Simulation summary

tetragonal Ni5B [I4/mmm] was studied in PET-OMat-S (machine-learned potential), where its C11 equals 189.1 GPa, its C12 equals 239.5 GPa, its C13 equals 172.9 GPa, its C33 equals 233.7 GPa and its C44 equals 45.30 GPa.
Within PET-OMAD-S (machine-learned potential), rock-salt MoN [Fm-3m] (with the lattice vectors of TiN) is found to have a C11 of 823.3 GPa, a C12 of 288.8 GPa and a C44 of -16.68 GPa.
Within MACE-MPA-0 (machine-learned potential), AlNbO4 [P-4m2] is found to have a C11 of 332.0 GPa, a C12 of 256.9 GPa, a C13 of 78.17 GPa, a C33 of 265.1 GPa and a C44 of -423.8 GPa.
Within PET-OMat-S (machine-learned potential), rhombohedral Be3MnAu3Ag [R3] is found to have a C11 of 132.7 GPa, a C12 of 151.3 GPa, a C13 of 87.31 GPa, a C33 of 191.2 GPa, a C44 of 30.00 GPa and an ω_max(Γ) of the simulation cell of 453.8 cm⁻¹.
Within PET-OMat-S (machine-learned potential), rhombohedral Cr2OSe [R-3m] (remark: not the ground state) is found to have a C11 of 105.9 GPa, a C12 of 88.85 GPa, a C13 of 67.52 GPa, a C33 of 154.2 GPa and a C44 of 7.51 GPa.
Within PET-OMat-S (machine-learned potential), B2 ZrRh is found to have a C11 of 110.8 GPa, a C12 of 182.7 GPa and a C44 of 38.80 GPa.
Within GGA-PBEsol, CsCl-type CoSi [Pm-3m] (remark: doubtful: the cell is unstable against strain in DFT) is found to have a C11 of 196.8 GPa, a C12 of 243.7 GPa and a C44 of 80.13 GPa.
hexagonal Sn2N2S [P6_3/mmc] was studied in RPBE (remark: doubtful: the cell is unstable against strain in DFT), where its C11 equals 123.3 GPa, its C12 equals 124.2 GPa, its C13 equals 77.62 GPa, its C33 equals 160.3 GPa and its C44 equals -37.24 GPa.
Within PET-OMat-S (machine-learned potential), Sc2NAs [P3m1] is found to have a C11 of 91.38 GPa, a C12 of 71.37 GPa, a C13 of 74.39 GPa, a C33 of 139.2 GPa and a C44 of -2.99 GPa.
tetragonal LaB2 [I4/mmm] was studied in PBE+D3(BJ) (remark: doubtful: the cell is unstable against strain in DFT), where its C11 equals 130.4 GPa, its C12 equals 50.65 GPa, its C13 equals 11.59 GPa, its C33 equals 182.4 GPa and its C44 equals -27.31 GPa.
trigonal MoFeNi [P3m1] was studied in EAM (force field), where its C11 equals 148.6 GPa, its C12 equals 67.92 GPa, its C13 equals 53.65 GPa, its C33 equals 191.6 GPa and its C44 equals 26.77 GPa.
trigonal InBAlN3 [P3m1] was studied in PET-OMat-S (machine-learned potential), where its C11 equals -6080 GPa, its C12 equals 6444 GPa, its C13 equals 114.3 GPa, its C33 equals 432.2 GPa and its C44 equals -101.1 GPa.
cubic CoCu [Pm-3m] was studied in PET-OMat-S (machine-learned potential), where its C11 equals 148.0 GPa, its C12 equals 173.9 GPa and its C44 equals 138.0 GPa.
Within MACE-MPA-0 (machine-learned potential), cubic PtSi [Pm-3m] is found to have a C11 of 176.1 GPa, a C12 of 201.3 GPa and a C44 of 2.87 GPa.
Within PET-OMAD-S (machine-learned potential), MoCu [P4/mmm] is found to have a C11 of 326.8 GPa, a C12 of 172.5 GPa, a C13 of 153.0 GPa, a C33 of 281.4 GPa and a C44 of 121.6 GPa.
Within PET-OMat-S (machine-learned potential), rhombohedral Sn5C3Ge2 [R3m] is found to have a C11 of 104.9 GPa, a C12 of 36.32 GPa, a C13 of 9.07 GPa, a C33 of 53.76 GPa and a C44 of -5.16 GPa.
Within SevenNet-0 (machine-learned potential), trigonal GdScO3 [P3m1] is found to have a C11 of 204.8 GPa, a C12 of 156.4 GPa, a C13 of 79.11 GPa, a C33 of 134.5 GPa and a C44 of 56.35 GPa.
Within SevenNet-0 (machine-learned potential), tetragonal CsYTi2O6 [P4/mmm] is found to have a C11 of 255.8 GPa, a C12 of 127.5 GPa, a C13 of 101.3 GPa, a C33 of 333.0 GPa and a C44 of -217.3 GPa.
trigonal Sr2GeCrO6 [P-3m1] was studied in SevenNet-l3i5 (machine-learned potential), where its C11 equals 134.2 GPa, its C12 equals 61.21 GPa, its C13 equals 27.37 GPa, its C33 equals 228.2 GPa and its C44 equals -46.20 GPa.
Within PET-OMAD-S (machine-learned potential), tetragonal AgIn2Ge2 [I4_1/amd] is found to have a C11 of 58.67 GPa, a C12 of 60.99 GPa, a C13 of 59.14 GPa, a C33 of 61.41 GPa and a C44 of -101.7 GPa.
rhombohedral Li4Zn2PbSn [R-3m] was studied in SevenNet-l3i5 (machine-learned potential), where its C11 equals 58.94 GPa, its C12 equals 23.95 GPa, its C13 equals 15.40 GPa, its C33 equals 65.44 GPa and its C44 equals 7.98 GPa.
tetragonal AuLiSe [P4/mmm] was studied in PET-OMAD-S (machine-learned potential), where its C11 equals 19.46 GPa, its C12 equals 41.51 GPa, its C13 equals 21.49 GPa, its C33 equals 246.6 GPa and its C44 equals -2.62 GPa.
NaBiSe2 [R3m] was studied in MACE-MPA-0 (machine-learned potential), where its C11 equals 39.72 GPa, its C12 equals 41.56 GPa, its C13 equals 14.27 GPa, its C33 equals 16.61 GPa and its C44 equals 2.78 GPa.
cubic Ni [Im-3m] was studied in GGA-PBEsol (remark: doubtful: the cell is unstable against strain in DFT), where its C11 equals 166.6 GPa, its C12 equals 249.4 GPa and its C44 equals 175.6 GPa.